DFT results

Cu2MgSnTe4 (I-4); DFT-PBE; cell volume per atom: 30.8 Å3/atom
AlMn3Pt4 (Im-3m); DFT-PBEsol (remark: not the ground state); net magnetization: 1.62 μB/atom
HfAlC2 (R-3m), -1% biaxial strain in the (0001) plane; LAK; density of states N(E) averaged over approximately E_F ± 0.2 eV: 0.508 states/eV per atom; average band velocity magnitude at E_F: 4.697 10⁵ m/s; elastic strain energy: 3.268 meV/atom; half-trace of the in-plane stress tensor (compression negative): -4.485 GPa
InN2P (P3m1); DFT-PBEsol; density of states N(E) averaged over approximately E_F ± 0.2 eV: 0.233 states/eV per atom; average band velocity magnitude at E_F: 4.883 10⁵ m/s
full-Heusler GeMnPd2, +3% (001) biaxial strain; WC; density of states N(E) averaged over approximately E_F ± 0.2 eV: 0.596 states/eV per atom; average band velocity magnitude at E_F: 4.725 10⁵ m/s; spin polarisation near the Fermi level: -18.74 %; largest atomic spin magnetic moment: 3.747 μB
MoSe4W (P-3m1), +1.5% (0001) biaxial strain; PBE+D3(BJ); perpendicular strain ε_⊥ along the (0001) normal: -0.577 %
Al2GeO6Sn (R3); BLYP; directionally averaged hole effective mass (harmonic mean): 1.913 m0
BaO6SrZr2 (Amm2), +1.5% [010]/[001] shear strain; optB86b-vdW; electron effective mass: 0.58 m0
PdScSn (F-43m); DFT-PBEsol; formation enthalpy: -0.85 eV/atom
thorium tritelluride, two-dimensional structure; r2SCAN+SOC; computed band gap: 0.95 eV
Mn2OSe (P-4m2); PET-OMat-S (machine-learned potential); cell volume per atom: 19.5 Å3/atom
Al2O6SrZr (P4/mmm); DFT-PBE; lowest optical-branch frequency at the BZ center (negative for an imaginary mode): -246.9 cm^-1
MoN2Ta (P-3m1); AM05; formation enthalpy: -1.00 eV/atom
C2LiNa (C2); PET-OMAD-S (machine-learned potential); formation enthalpy: 0.21 eV/atom
β-MnNi, at a pressure of 16 GPa; DFT-r2SCAN; D(E_F): 0.602 states/eV per atom; average band velocity magnitude at E_F: 4.209 10⁵ m/s; spin polarisation near the Fermi level: -50.18 %; largest atomic spin magnetic moment: 3.711 μB
Al8AsP3Sb4 (R3m), uniaxially strained by +1% along [11-20]; DFT-PBEsol; lattice constant a: 8.253 Å; cell parameter along the c axis: 20.29 Å; mass per unit volume: 3.602 g/cc; mean nearest-neighbour distance: 2.462 Å; min. P–1NN distance: 2.381 Å; maximum distance from P to its first-shell neighbors: 2.490 Å